DFT results

Ti4Ag3 (I4/mmm, #139), (110) slab, slab thickness = 8.1 Å by r²SCAN+rVV10 -> density of states within about 0.2 eV of the Fermi level 1.250 states/eV per atom
In6GaSn2 (C2/m, #12) by DFT (LDA) (remark: doubtful) -> density of states within about 0.2 eV of the Fermi level 0.415 states/eV per atom
shandite Co3Sn2Se2, neutral vacancy on the Co sublattice, 28-atom host supercell by PBEsol+DMFT -> largest lasting moment of a d shell in the paramagnet 0.500 μB, largest instantaneous moment of a d shell 1.469 μB
HfPtSi2 (Pmn2_1, #31), neutral vacancy on the Pt sublattice, 32-atom cell, μi = μi(pure element) by DFT-PBEsol -> formation energy 2.18 eV
Ba4LaO5 (I4, #79), (100) slab, slab thickness = 17.1 Å by vdW-DF3-opt1 -> density of states within about 0.2 eV of the Fermi level 0.256 states/eV per atom
LaYRu2Pb2Si2 (P-1, #2) by DFT-HSE06 -> formation energy -0.77 eV per atom
Sc10In3Sb3 (P-62m), Mn substituting for Sc (next to 3 In, 3 Sb and 2 Sc), 1 in 20 by PBEsol+DMFT -> largest lasting moment of a d shell in the paramagnet 3.363 μB, largest instantaneous moment of a d shell 3.553 μB
LaYMo2O8 (I-4m2, #119) by PBEsol+SOC -> density of states within about 0.4 eV of the Fermi level 0.529 states/eV per atom, largest spin moment on one atom 0.716 μB, largest orbital moment on one atom, in size 0.095 μB
Ba3HfTi2O9 (P-3m1, #164), Sb-for-Ti substitution, on 1 of 6 sublattice sites by SCAN+rVV10 -> net spin moment of the cell 1 μB, largest spin moment on one atom 0.213 μB
In2Ga6Se7S (P3m1, #156), As-for-Se substitution (site 3 of 7), on 1 of 21 sublattice sites by DFT-r2SCAN (remark: doubtful) -> net spin moment of the cell 0.125 μB, largest spin moment on one atom 0.035 μB
Ag2CdSiSe2Te2 (Fmm2, #42), As-for-Te substitution, on 1 of 8 sublattice sites by DFT-r2SCAN -> substitution energy 0.75 eV
ScInZnSe3 (P2_1/m, #11), (010) slab, slab thickness = 7.7 Å by DFT-PBEsol -> electron affinity 3.70 eV
SrCaMgAsSb (Cmc21), (100) surface, 6.7 Å film by DFT-HSE06 -> calculated band gap 0.71 eV
FeCu8 (I4/mmm, #139), (001) slab, slab thickness = 3.5 Å by DFT-r2SCAN (remark: not the ground state) -> work function 4.46 eV
Ta3Nb2C2N3 (P3m1, #156), Ru-for-Ta substitution (site 1 of 3), on 1 of 12 sublattice sites by DFT-PBEsol -> substitution energy 1.28 eV
Ta2Pt9Al (P4/mmm), Ti substituting for Ta, 1 in 4 by OFR2 (remark: doubtful: it includes the strain energy of another functional's geometry) -> substitution energy -1.34 eV
Hf2FeCu (P4/mmm), (110) surface, 4.4 Å film by DFT-r2SCAN -> magnetic moment 0.05 μB per atom
Co3IrAl4 (Pmmm, #47) by DFT-PBEsol -> formation energy -0.68 eV per atom
NbFeIrAl (F-43m, #216) by r²SCAN+rVV10 -> density of states within about 0.2 eV of the Fermi level 0.366 states/eV per atom, mean Fermi velocity 3.368 10⁵ m/s, spin polarisation near the Fermi level 80.39 %, largest spin moment on one atom 1.394 μB
V2Co (I4/mcm, #140) by DFT-r2SCAN -> density of states within about 0.4 eV of the Fermi level 1.096 states/eV per atom
TiTa4Mn5 (P4/mmm) by DFT-PBEsol (remark: without LO-TO splitting) -> highest zone-center phonon 330 cm⁻¹
Al2InGa5As7Sb (Pm, #6) by DFT-PBEsol -> volume 24.3 Å³ per atom
Cu2As2O7 (C2/c), neutral O vacancy (site 3 of 4), 44-atom cell by r²SCAN+D3(BJ) (remark: not the ground state) -> net spin moment of the cell 8 μB, largest spin moment on one atom 0.735 μB
inverse spinel diiron nickel tetraoxide (Imma, #74), neutral vacancy on the Fe sublattice (4-fold site), 28-atom host supercell by DFT-r2SCAN -> mean outward shift of the defect site's first shell of neighbours 0.200 Å, largest shift of a host atom 0.284 Å